Calculated properties

HSE06 gives a two-dimensional (2D) nanosheet of CdMnCl4 (cadmium manganese chloride) (biaxial in-plane strain ε = +1.2%) a valence band maximum below the vacuum level of 7.88 eV.

optB88-vdW predicts that a two-dimensional (2D) nanosheet of Sn3S5Se (remark: doubtful) has a valence band maximum below the vacuum level of 6.60 eV.